DFT results

Calculations on tetragonal Ca5Cd4Al (P4/mmm) with PET-OMAD-S (machine-learned potential) yield a minimum optical phonon frequency ω_min at the Γ point (imaginary modes negative) of 45.33 cm⁻¹.

With PBEsol+SOC, we obtain for tetragonal SrFe2Se4 (I4/m) (+2.4% isotropic strain within the (001) plane) a net magnetization of 0.19 μ_B/atom.